First-principles data

formula, symmetry, case, functional, remark, result
Pt4ScSr3, "P4/mmm, #123", -, r2SCAN, -, G_Hill 31.14 GPa; E_Hill 81.83 GPa; elastic stiffness constant C11 120.9 GPa; elastic stiffness constant C12 47.59 GPa; elastic stiffness constant C13 48.25 GPa; elastic stiffness constant C33 130.0 GPa
PtCo2Mo, "I4/mmm, #139", at 10 GPa, EAM (force field), doubtful, volume per atom 12.5 Å^3/atom
ordered Hg0.5Zn0.5Se, "Ima2, #46", -, PET-OMat-S (machine-learned potential), -, volume per atom 27.1 Å^3/atom
AgAuLa2Si2, "P-6m2, #187", -, SevenNet-0 (machine-learned potential), -, elastic stiffness constant C44 23.71 GPa; Poisson's ratio (Voigt–Reuss–Hill average) 0.362; polycrystalline longitudinal sound velocity 3.798 km s⁻¹; polycrystalline shear wave velocity 1.766 km s⁻¹; Debye temperature from elastic constants 205.8 K
AlPt8, "I4/mmm, #139", "-3% uniaxial strain along [001], other dimensions held", OFR2, -, density of electronic states g(E) within roughly 0.2 eV on either side of the Fermi level 0.859 states/eV per atom; E(ε) − E(0) 14.79 meV/atom; applied uniaxial stress (σ > 0 for tension) -11.03 GPa
C6N6O3, "P2_1, #4", +2.25% biaxial strain in the (001) plane, r²SCAN-L, -, calculated E_gap 2.74 eV
Pd3Ni5Nb, "Imm2, #44", -, MACE-MPA-0 (machine-learned potential), -, lowest zone-center optical phonon frequency (negative if imaginary) 114.1 cm^-1
C6H7N3O3, "P2_1/c, #14", -0.8% biaxial strain in the (001) plane, r²SCAN+D3(BJ), -, calculated smallest valence-to-conduction band gap at the same k-point 3.392 eV
SmIr3B, Pm-3m, -, PBEsol+SOC, -, calculated E_gap 0.00 eV
Pt3NbSe6Te2, "P3m1, #156", -, SOGGA, -, density of electronic states g(E) within roughly 0.4 eV on either side of the Fermi level 0.461 states/eV per atom
PtZr2SiGe, "I4/m, #87", -, r²SCAN+SOC, -, volume per atom 17.3 Å^3/atom
ordered Hf0.5Zr0.5STe, -, "freestanding sheet, +0.5% uniaxial strain in its plane, at right angles to a shortest lattice vector", CHGNet 0.3.0 (machine-learned potential), -, lowest zone-center optical phonon frequency (negative if imaginary) -33.60 cm^-1
In3AlMo2Sc, "Fmm2, #42", -, HSE06, -, density of electronic states g(E) within roughly 0.4 eV on either side of the Fermi level 0.410 states/eV per atom
Ga3BP2Sb2, "Cm, #8", +1.5% shear strain between [100] and [010], WC, -, density of electronic states g(E) within roughly 0.2 eV on either side of the Fermi level 0.047 states/eV per atom
PbCdSeTe, "P4/nmm, #129", -, HLE17, -, CBM effective mass 0.31 m_0
In6AlSb7, R3m, -2% uniaxial strain along [0001], PET-OMAD-S (machine-learned potential), -, E(ε) − E(0) 3.033 meV/atom; applied uniaxial stress (σ > 0 for tension) -1.372 GPa
MnHf2Se4, "C2/m, #12", -, r2SCAN, -, d_avg (Se site to first-shell neighbours) 2.686 Å
B6NP5, "Pmm2, #25", +3% biaxial strain in the (001) plane, r²SCAN+D4, -, calculated smallest valence-to-conduction band gap at the same k-point 1.025 eV
Al3BAs4, "R3m, #160", -, CHGNet 0.3.0 (machine-learned potential), -, volume per atom 20.7 Å^3/atom
ZnSiO3, "Ibam, #72", -2% uniaxial strain along [001], MS1, -, E(ε) − E(0) 3.354 meV/atom; applied uniaxial stress (σ > 0 for tension) -3.731 GPa
HfGeSi2O8, "P3, #143", -1.6% biaxial strain in the (0001) plane, r2SCAN, -, a 5.195 Å; lattice parameter c 9.292 Å; crystal density 3.328 g cm⁻³; mean nearest-neighbour (NN) spacing 1.650 Å; shortest center-to-vertex distance in the Hf coordination polyhedron 1.924 Å; longest Hf bond length in the first coordination shell 1.938 Å
Ag3Ga, Pm-3m, -, r2SCAN, -, density of electronic states g(E) within roughly 0.2 eV on either side of the Fermi level 0.310 states/eV per atom; average Fermi velocity 11.59 10⁵ m/s; G_Hill 22.50 GPa; E_Hill 62.68 GPa; elastic stiffness constant C11 109.7 GPa; elastic stiffness constant C12 91.59 GPa
SnCd4O5, "I4, #79", -, LDA, doubtful: it includes the strain energy of another functional's geometry, E_f -1.22 eV per atom
Au8Fe3, "C2/m, #12", -, EAM (force field), -, G_Hill 44.49 GPa; E_Hill 123.3 GPa; Poisson's ratio (Voigt–Reuss–Hill average) 0.386; polycrystalline longitudinal sound velocity 3.735 km s⁻¹; polycrystalline shear wave velocity 1.612 km s⁻¹; Debye temperature from elastic constants 218.1 K
Zn5PbS4Se2, "P3m1, #156", -, TPSS, doubtful: the gap is so narrow that the bands may be crossed or inverted, calculated E_gap 0.05 eV
Hf3Mn2Co2, C2/m, -, SevenNet-0 (machine-learned potential), -, E_f -0.07 eV per atom
ordered Sc4.5In1.5N, "P-3m1, #164", -, PET-MAD-S 1.6 (machine-learned potential), -, volume per atom 19.3 Å^3/atom
Ca4AsSe2Cl, "I4/mmm, #139", -, TPSS, -, volume per atom 26.2 Å^3/atom
Pd9Co2Mn, "P4/mmm, #123", -, PET-OMat-S (machine-learned potential), -, elastic stiffness constant C44 86.51 GPa; Poisson's ratio (Voigt–Reuss–Hill average) 0.324; polycrystalline longitudinal sound velocity 4.638 km s⁻¹; polycrystalline shear wave velocity 2.369 km s⁻¹; Debye temperature from elastic constants 322.9 K
ZrCuF6, "P-3, #147", -, rev-vdW-DF2, -, E_f -2.88 eV per atom
MgSr4Ba, "Amm2, #38", -, r2SCAN, -, crystal density 2.781 g cm⁻³; mean nearest-neighbour (NN) spacing 4.018 Å; a 6.720 Å; b-axis length 12.52 Å; lattice parameter c 7.267 Å; mean distance between the magnesium site and the 12 closest atoms 4.126 Å
AgZn2Au, "P4/mmm, #123", -, r2SCAN, -, K0 120 GPa